Calculated properties

## NaLi4F5 (Cmc21)
r²SCAN results
density: 2.24 g/cm³
energy above competing phases: 54 meV/atom
cohesive energy: 4.25 eV/atom

## LiO2 (P4/mbm, tetragonal)
r²SCAN results
density: 2.64 g/cm³
energy above competing phases: 98 meV/atom
cohesive energy: 3.35 eV/atom
states at Fermi level: 0.35 per eV per atom

## CMg8N4O7TaTi3 (P3m1, trigonal)
r²SCAN results
density: 5.05 g/cm³
energy above competing phases: 30 meV/atom
cohesive energy: 5.79 eV/atom
states at Fermi level: 0.13 per eV per atom

## Ba2O12Si3Te2 (Fdd2, orthorhombic)
r²SCAN results
density: 4.76 g/cm³
energy above competing phases: 89 meV/atom
cohesive energy: 5.44 eV/atom